First-principles data

According to PBEsol, MnGa2SiO6 [P-6m2] has a lattice constant a of 3.153 Å, a lattice constant c of 12.14 Å, a density of 5.061 g/cm³, a mean distance to the nearest neighbour of 1.845 Å, a shortest distance from Si to its first shell of neighbours of 1.707 Å and a longest distance from Si to its first shell of neighbours of 1.820 Å.

According to PBE+D3(BJ), tantalum molybdenum sulfide (TaMoS4) [P-6m2] (at a pressure of 0.5 GPa) has a lattice constant a of 3.223 Å, a lattice constant c of 11.93 Å, a density of 6.269 g/cm³, a mean distance to the nearest neighbour of 2.431 Å and a mean distance from the Ta site to its 6 nearest neighbours of 2.449 Å.

At the PBEsol level, ordered AgTa0.5Nb0.5O3 [R3] (+1.5% isotropic strain within the (0001) plane) shows a lattice constant a of 5.561 Å, a lattice constant c of 13.60 Å, a density of 8.007 g/cm³, a mean distance to the nearest neighbour of 2.020 Å, a shortest distance from Ag to its first shell of neighbours of 2.408 Å and a longest distance from Ag to its first shell of neighbours of 2.418 Å.

According to PBEsol, titanium tungsten nitride (TiWN2) [R-3m] has a lattice constant a of 2.980 Å, a lattice constant c of 15.02 Å, a density of 11.20 g/cm³ and a mean distance to the nearest neighbour of 2.112 Å.

At the r2SCAN level, BeZn3S4 [P3m1] (-1% biaxial strain in the (11-20) plane) shows a lattice constant a of 3.694 Å, a lattice constant c of 12.13 Å, a density of 3.827 g/cm³, a mean distance to the nearest neighbour of 2.234 Å, a shortest distance from Be to its first shell of neighbours of 2.090 Å and a longest distance from Be to its first shell of neighbours of 2.239 Å.

According to PBEsol, vanadium molybdenum silicide (VMo4Si10) [I4/mmm] has a lattice constant a of 3.176 Å, a lattice constant c of 39.09 Å, a density of 6.028 g/cm³, a mean distance to the nearest neighbour of 2.568 Å, a shortest distance from V to its first shell of neighbours of 2.555 Å and a longest distance from V to its first shell of neighbours of 2.565 Å.

According to rev-vdW-DF2, MnSnN2 [P3m1] has a lattice constant a of 3.148 Å, a lattice constant c of 6.858 Å, a density of 5.691 g/cm³ and a mean distance to the nearest neighbour of 1.929 Å.

According to PBE, K4ZnCSe [R3m] has a lattice constant a of 5.535 Å, a lattice constant c of 25.39 Å, a density of 2.312 g/cm³, a mean distance to the nearest neighbour of 2.700 Å, a shortest distance from K to its first shell of neighbours of 2.828 Å and a longest distance from K to its first shell of neighbours of 4.096 Å.

At the PBEsol level, intermetallic PdPtSn2 [Pmn21] shows a lattice constant a of 3.954 Å, a lattice constant b of 6.109 Å, a lattice constant c of 6.331 Å, a density of 11.70 g/cm³, a mean distance to the nearest neighbour of 2.659 Å and a shortest distance from Pd to its first shell of neighbours of 2.654 Å.

At the PBEsol level, ordered HgS0.625Se0.375 [P3m1] (+0.8% [0001] uniaxial strain) shows a lattice constant a of 4.218 Å, a lattice constant c of 27.91 Å, a density of 7.730 g/cm³, a mean distance to the nearest neighbour of 2.571 Å, a shortest distance from Hg to its first shell of neighbours of 2.540 Å and a longest distance from Hg to its first shell of neighbours of 2.666 Å.

At the PBEsol level, rocksalt magnesium sulphide [Fm-3m] (+1.5% isotropic strain within the (111) plane) shows a lattice constant a of 5.216 Å, a density of 2.639 g/cm³, a mean distance to the nearest neighbour of 2.608 Å, a shortest distance from Mg to its first shell of neighbours of 2.608 Å, a longest distance from Mg to its first shell of neighbours of 2.608 Å and a strain normal to the (111) plane of -0.843 %. When unstrained MgS (NaCl, Fm-3m) is measured, a = 5.19 Å (298 K). When unstrained MgS (cubic, Fm-3m) is measured, the density is 2.68 g/cm³ (theoretical density).

At the r2SCAN level, rocksalt lithium fluoride (at a pressure of 5 GPa) shows a lattice constant a of 3.907 Å, a density of 2.889 g/cm³, a mean distance to the nearest neighbour of 1.953 Å, a shortest distance from Li to its first shell of neighbours of 1.953 Å, a longest distance from Li to its first shell of neighbours of 1.953 Å and a change in volume of -5.325 %. In the lab, LiF (Fm-3m) at ambient pressure shows a = 4.027 Å (single crystal, from 2d spacing of (200) planes) and a density of 2.6 g/cm³ (single crystal, 293 K).

At the PBE+D3(BJ) level, zirconium platinum sulfide (ZrPtS4) [P2/m] shows a lattice constant a of 5.625 Å, a lattice constant b of 3.609 Å, a lattice constant c of 5.825 Å, a density of 5.829 g/cm³, a mean distance to the nearest neighbour of 2.449 Å and a β of the conventional cell of 92.92 °.

At the PBEsol level, hafnium zirconium vanadium nitride (HfZrVN3) [Imm2] (+2% isotropic strain within the (001) plane) shows a lattice constant a of 3.179 Å, a lattice constant b of 4.521 Å, a lattice constant c of 9.177 Å, a density of 9.132 g/cm³, a mean distance to the nearest neighbour of 2.182 Å and a shortest distance from N to its first shell of neighbours of 2.169 Å.

At the PBE level, potassium lanthanum ruthenium oxide (KLaRu2O6) [P4/mmm] (-1.2% [001] uniaxial strain) shows a lattice constant a of 4.024 Å, a lattice constant c of 7.640 Å, a density of 6.390 g/cm³, a mean distance to the nearest neighbour of 2.114 Å, a shortest distance from O to its first shell of neighbours of 1.866 Å and a longest distance from O to its first shell of neighbours of 2.031 Å.

According to PBEsol, ordered Cs0.5Rb0.5PbBr3 [P4/mmm] has a lattice constant a of 5.854 Å, a lattice constant c of 11.76 Å, a density of 4.585 g/cm³ and a mean distance to the nearest neighbour of 3.171 Å.